First-principles data

| Compound | Symmetry | System | Theory | Remark | Result |
|---|---|---|---|---|---|
| 4H-carborundum | - | Ga_Si-O_C associate, 4H polytype, charge -1, on the C site with 4 Si at 1.89 Å and the Si site with 4 C at 1.89 to 1.90 Å, atom: Ga with 3 C at 1.98 to 2.08 Å and 1 O at 2.25 Å, part of the defect | r2SCAN ΔSCF | such values missed their lab check, which had only other elements | core-level Ga 2p binding-energy shift (relative to Ga on Si's site at charge -1) 0.10 eV; initial-state part of the Ga 2p shift (relative to Ga on Si's site at charge -1) 0.27 eV; final-state (screening) part of the Ga 2p shift (relative to Ga on Si's site at charge -1) -0.17 eV |
| MoO2Cl2 on clean anatase TiO2(001) | - | coverage 0.78 per nm², intact | rev-vdW-DF2//r2SCAN+rVV10 | not checked against measurements; partly dissociated, with a bond stretched by over 18%; the real surface's reconstruction is left out; the surface is metastable, as it has a lower form; a bond of the surface opens | adsorption energy (negative if bound) -3.03 eV |
| vapor-phase conversion of RhCl(CO)2 and BBr3 into RhBr(CO)2 and BBr2Cl by exchange of ligands | - | - | ωB97M-V//ωB97X-D3(BJ) | not checked against measurements | reaction enthalpy at 298 K -29.9 kJ/mol; Gibbs energy of reaction at 100 °C and 1 bar -32.7 kJ/mol; Gibbs energy of reaction at 200 °C and 1 bar -33.3 kJ/mol; Gibbs energy of reaction at 300 °C and 1 bar -33.9 kJ/mol; Gibbs energy of reaction at 400 °C and 1 bar -34.5 kJ/mol |
| gaseous IrCp(vtms) | - | name: (cyclopentadienyl)(vinyltrimethylsilane)iridium | ωB97X-D3(BJ) | - | Hirshfeld charge on the Ir atom 0.15 e; Hirshfeld charge on the cyclopentadienyl ligand 0.01 e; Hirshfeld charge on the vinyltrimethylsilane ligand -0.16 e |
| MoP (molybdenum monophosphide) | P-6m2 | freestanding [10-10]-oriented nanowire, 1.66 nm in diameter,, 84 atoms per repeat, as Mo42P42 | RPBE on rescaled r2SCAN geometries | functionals differ widely on its moments | density of states at the Fermi level 0.767 states/(eV atom) |
| monoclinic gallium sesquioxide | - | N_O-V_Ga associate, on the Ga site with 4 O neighbours at a mean 1.84 Å and the O site with 3 Ga neighbours at a mean 1.91 Å, net spin 1 μB at charge +3 and 0 μB at charge +2, in a metastable form at charge +2 | HSE06 | one charge is never the lowest (negative U); the same atoms are lower as another defect; it has rearranged away from the named sites | mass-weighted displacement ΔQ between the charge states (+3/+2) 2.73 amu^½ Å; largest displacement of an atom between the charge states (+3/+2) 0.19 Å |
| one Cl atom on free-standing monolayer 1H-MoS2 with one S vacancy in the upper face | - | where it lands from above | RPBE-D3(0) on r2SCAN+rVV10 geometries | - | net spin moment 1 μB |
| reaction Co(tmeda)(C2H4)* → Co(C2H4)* + tmeda* on Co(0001) | - | tmeda: tetramethylethylenediamine | RPBE//rev-vdW-DF2 | the barrier may be too low, as DFT didn't follow the whole path | activation barrier from the adsorbed reactant 1.35 eV |
| ZrN | Fm-3m | dissolved K, rich limits set by the pure elements or spontaneous vacancies, ignoring other compounds | PBEsol on r2SCAN geometries | the same calculation in r2SCAN missed its lab check | equilibrium activation energy of diffusion by Zr vacancies, from its most stable site (Zr-rich) 7.17 eV; equilibrium activation energy of diffusion by Zr vacancies, from its most stable site (N-rich) 4.19 eV |
| bare Al(111) | - | reaction TiCl4 → TiCl3* + Cl* (dissociative adsorption), 1.10 nm² cell | RPBE//r2SCAN+rVV10 | not checked against measurements | reaction energy (from the separated reactants to the product) 0.11 eV |
| wurtzite aluminium nitride | P63mc | Sc_Al-Zr_Al associate, charge -1, spin 1, about Cs symmetry, nucleus: Al with 4 N at 1.83 to 1.90 Å, 3.24 Å from the atom with the most spin, mean of 2 alike | r2SCAN on HSE06 geometries | the isotropic part lacks core polarization | isotropic ²⁷Al hyperfine coupling a 12.7 MHz; axial ²⁷Al hyperfine coupling b (A∥ = a + 2b) 0.77 MHz |
| a-In–Ga–Zn–O with cation ratio In:Ga:Zn = 1:2:1 | - | O atom (bonded to 1 In, 1 Ga and 1 Zn at 1.85 to 2.11 Å), defect-free, quenched sample 6 | r2SCAN with semicore states | such values missed their lab check; a learned potential made the glass | quadrupole coupling C_Q of ¹⁷O 5.36 MHz |
| TiAl (titanium monoaluminide) | P4/mmm | interstitial He (He_i) diffusion, in the fastest direction, along [001] | PBEsol + harmonic transition-state theory on rescaled r2SCAN geometries and vibrations | not checked against measurements; run without spin, though r2SCAN would give the crystal moments; most of the impurity would be trapped at vacancies, so a measured diffusivity would be lower | log10 of the diffusivity in m²/s (100 °C) -9.6; log10 of the diffusivity in m²/s (400 °C) -8.2; log10 of the diffusivity in m²/s (800 °C) -7.6; activation energy of diffusion (Arrhenius slope at 400 °C) 0.23 eV; log10 of the diffusion prefactor D0 in m²/s (400 °C) -6.5 |
| gas-phase TiHCl3···AlH3 adduct formed prior to ligand exchange to TiH2Cl2 and AlH2Cl | - | singlet | ωB97X-D3(BJ) | - | H-Al Mayer bond order (additional bond between the two reactants) 0.59; total Hirshfeld charge on the first reactant's atoms -0.19 e |
| β-Si3N4(0001) with 6.0 NH2/nm² and 6.0 NH/nm² | - | band of the symmetric C-H stretch of CH3 bonded to C (2 modes per cell) at the reacting site before the step N-Hf(NH2)(NEtMe)2* + NH3 → N-Hf(NH2)2(NEtMe)* + HNEtMe (earlier: Hf(NEtMe)4 binds at N-H and loses NEtMe as HNEtMe, then NH3 replaces the grafted group's NEtMe with NH2, releasing HNEtMe), 1.5 nm² cell | r2SCAN+rVV10 | not checked against measurements | infrared intensity (per cell, field normal to the surface) 1.7 km/mol |
| diamond(111), with one H on each top C atom | - | C atom (in C2H5Zn; bonded to 2 H, C and Zn) of the adsorbed product of the step C-H* + ZnEt2 → C-ZnEt* + C2H6, coverage 1.14 per nm² | PBEsol ΔSCF on r2SCAN+rVV10 geometries | its lab check passed, but had no case like this; the product may have lower forms | core-level C 1s binding energy (from the vacuum level of the adsorbate-free surface, calibrated to one measured line) 288.03 eV; core-level C 1s binding-energy shift (relative to the substrate's own line) -0.34 eV |
| non-crystalline Ga-Zn oxide of metal composition Ga:Zn = 5:1 | - | O atom (bonded to 2 Ga and 1 Zn; 3.97 Å from the defect) at an O vacancy holding two H (charge 0; as two H on metals; the missing O was bonded to 3 Ga; nearest metals Ga at 1.7 Å, Ga at 1.9 Å, Ga at 2.0 Å, Ga at 3.2 Å and Zn at 3.2 Å) | LAK on r2SCAN geometries | such values missed their lab check; a learned potential made the glass; includes a lasting rearrangement of the glass | quadrupole coupling C_Q of ¹⁷O 4.63 MHz |
| reaction H2* → 2 H* on Al-terminated Al3Ta(110) precovered with 21.5 H per nm² | - | 1.4 nm² cell | RPBE//rev-vdW-DF2 | not checked against measurements; the layer rearranges into a higher form than its reference, and a lower one may exist; the layer is metastable; the products may have a lower form, or attract | reaction energy (each species adsorbed separately) 0.80 eV |
| Ga7AlAs8 | F-43m | Pt on Al's site, an ordered alloy | DD-RSH-CAM | - | emission width at 300 K (electron capture at charge 0) 0.19 eV |
| the aqueous cleavage of the Ge-O bond of Ge(OH)3-OSiH3 (a cluster model of SiGe's oxide) by water | - | 6 further explicit waters, in pure water, associative path | LC-ωPBE-D3(BJ)/SMD//B3LYP-D4 | this method missed its lab check | Gibbs energy of the reactant complex relative to the separated reactants (25 °C) 16.8 kJ/mol; Gibbs energy of the first intermediate relative to the separated reactants (adduct, 25 °C) 30.9 kJ/mol; Gibbs energy of the second intermediate relative to the separated reactants (adduct, 25 °C) 39.8 kJ/mol; Gibbs energy of the third transition state relative to the separated reactants (H transfer, 25 °C) 47.1 kJ/mol; Gibbs energy of the third intermediate relative to the separated reactants (adduct, 25 °C) 42.7 kJ/mol; Gibbs energy of the fourth transition state relative to the separated reactants (Ge-O breaks, 25 °C) 46.2 kJ/mol |
| baddeleyite-type hafnium(IV) oxide | - | La_Hf-Ta_Hf associate, charge +1, spin 1/2, about C1 symmetry, nucleus: O with 1 O at 2.09 Å and 4 Hf at 2.21 to 2.49 Å, 2.09 Å from the atom with the most spin | HSE06 | - | principal ¹⁷O hyperfine value (smallest in size) 0.88 MHz; principal ¹⁷O hyperfine value (middle in size) 1.92 MHz; principal ¹⁷O hyperfine value (largest in size) -228 MHz; core-polarization part of the isotropic ¹⁷O hyperfine coupling 65.6 MHz |
| interstitial H near the interface of nitrided SiO2 on the polar faces of 4H-SiC | - | 4.7 Å into the 4H-SiC from interface 2, the C face, (000-1), of 4H-SiC against nitrided SiO2, bonded to 1 C at charge +1, bonded to 4 Si at charge -1 | HISS | one site in one model; its depth differs with its charge; the same calculation in HSE06 missed its lab check | effective correlation energy U (charge 0) -1.16 eV |
| the reactant complex of the gas-phase abstraction Al(C2H5)3 + NH2 → Al(C2H4)(C2H5)2 + NH3 | - | doublet | ωB97X-D3(BJ) | - | entropy at 298 K and 1 bar relative to the separated reactants -130.6 J/(mol K); Al-N distance (additional bond between the two reactants) 1.79 Å; Al-N Mayer bond order (additional bond between the two reactants) 1.16; total Hirshfeld charge on the first reactant's atoms 0.22 e; net spin population on the first reactant's atoms 0.95 |
| fluorinated (111) surface of cubic bixbyite In2O3, 3.4 F atoms/nm² | - | ligand transfer F* + SiBr4 → Br* + SiFBr3, which hands Br to a top In atom (originally bonded to 3 O and 3 F), 1.78 nm² cell | ωB97M-V//r2SCAN+rVV10 | not checked against measurements; the reagent may bind far more strongly at the surface's O | adsorption energy before reaction (negative if bound) -1.00 eV |